{"formula": "ZrO2:Ti (Pca2₁, Ti on 3.12% of cation sites)", "case": "mechanically free, single SQS configuration Zr31TiO64, uniform polarization flip, spacer layers turn polar and polar layers turn into spacers", "xc": "r2SCAN meta-GGA", "remark": "not checked against measurements; another path to the same state is lower", "barrier height for polarization switching [meV per formula unit]": 67.7}